Simulation summary

Formula	Symmetry	Case	Functional	Remark	Result	measured
ZnGaAsS	#160	-	DFT (r2SCAN)	-	formation energy per atom -0.68 eV atom⁻¹	-
Na2MgMnF6 (sodium magnesium manganese fluoride)	#146	(01-12)-oriented surface	r2SCAN+U	may be polar	surface energy 0.66 J m-2	-
TlSc2PS2	P-3m1	(0001) surface	DFT (r2SCAN)	-	surface energy 0.17 J m-2	-
β-gallium oxide	#12	-	DD-RSH-CAM with spin-orbit coupling	-	theoretical energy band gap 5.67 eV	band gap = 4.6 eV (β)
tin sesquisulfide	#166	-	r2SCAN+rVV10	-	volumetric mass density 4.80 g/cm³; energy relative to competing phases 75 meV/atom; cohesive energy per atom 3.68 eV atom⁻¹; N(EF) 0.23 per eV per atom	Sn2S3 (ottemannite, Pnma): density = 4.87 g/cm³ (synthetic)
ordered LiIn0.75Al0.25Si	#215	-	r2SCAN+rVV10	-	formation energy per atom -0.21 eV atom⁻¹	-
BaCdTe2 (barium cadmium telluride)	#14	(110)-oriented surface	DFT (r2SCAN)	-	ionization energy 4.35 eV	-
Ta-Re-Al compound TaRe4Al4	#139	-	a learned potential, quasi-harmonic to first order, on a structure that the potential relaxed and DFT didn't	-	αc (300 K, MLIP) 8.1 ×10⁻⁶ K⁻¹	-
Pb4MgSe5	C2/m	temperature: 600, bands: hse06, doping: 19	Boltzmann transport in two models of scattering (r2SCAN's bands fitted to HSE06's, with spin-orbit coupling)	-	two-signed Seebeck coefficient S (T = 600 K) 304 μV/K	-
YSc2O4	Cmcm	-	DFT (r2SCAN)	-	reflectivity difference ΔR between polarisations at λ = 633 nm 43 points; imaginary part of the interband dielectric function averaged over 800–2500 nm 8.1; volume-normalized absorption cross-section of a small spherical particle in water, averaged over λ = 700–1350 nm 22.0 μm² per μm³; volume-normalized absorption cross-section of a small spherical particle in water, averaged over λ = 400–700 nm 17.0 μm² per μm³	-
BaFe3PtSb12 (barium iron platinum antimonide)	#148	-	DFT (r2SCAN)	-	bulk modulus 93 GPa	-
NaVMo2Se6 (sodium vanadium molybdenum selenide)	#193	-	DFT (r2SCAN)	-	G-modulus 23 GPa; Young modulus 59 GPa	-
PdGeO4	Cmmm	-	DFT (r2SCAN)	-	volumetric mass density 6.75 g/cm³; energy relative to competing phases 41 meV/atom; cohesive energy per atom 4.32 eV atom⁻¹	-
La3CI6	#2	-	DFT (r2SCAN)	-	average volume per atom 41.2 Å³ per atom	-
LiScMo3O8 (lithium scandium molybdenum oxide)	#186	-	r2SCAN+U	-	theoretical energy band gap 2.10 eV	-
tantalum disilicide	#139	(211)-oriented surface	DFT (r2SCAN)	-	workfunction 4.48 eV	TaSi2 (P6222): work function = 4.71 eV (298 K)
Mg2VN3	C2/m	-	DFT (r2SCAN)	-	theoretical Eg^dir 0.80 eV	-
ZnHfN2 (zinc hafnium nitride)	#156	temperature: 300	Boltzmann equation in the hybrid HSE06	-	orientation-averaged phonon thermal conductivity at 300 K calculated with the HSE06 hybrid functional 10.0 W/mK; smallest principal value of the HSE06 BTE lattice thermal conductivity tensor at 300 K 8.76 W/mK; ratio of κL along the most conductive direction to that along the least conductive at 300 K (Boltzmann transport, HSE06) 1.21; mean ratio of phonon linewidth to phonon frequency at 300 K from the Boltzmann equation with HSE06 force constants 2.91 %; ratio of coherences' conductivity κC to total lattice thermal conductivity at 300 K (Boltzmann equation, HSE06) 2.10 %	-
RbErMgBr6	P312	-	r2SCAN+rVV10	-	formation energy per atom -1.94 eV atom⁻¹	-
BeTe	F-43m	-	r2SCAN+rVV10	-	formation energy per atom -0.46 eV atom⁻¹	-
yttrium aluminium monoclinic (YAM)	-	-	r2SCAN0	-	low-frequency dielectric constant 12.6	-
Re6OsPt	P-6m2	-	DFT (PBEsol)	-	average volume per atom 14.4 Å³ per atom	-
Si11As6H6F4	#143	-	DFT (r2SCAN)	-	magnetic moment per atom 0.00 μB/atom	-
Hf3Zr2C2 (hafnium zirconium carbide)	#8	-	DFT (r2SCAN)	-	rms group velocity of electrons at the Fermi energy 2.20 10⁵ m/s; Drude plasma frequency for E ∥ a 2.02 eV; plasma energy along the b direction 2.08 eV; Drude plasma frequency for E ∥ c 0.83 eV; intermediate-to-minimum plasma frequency ratio 2.5	-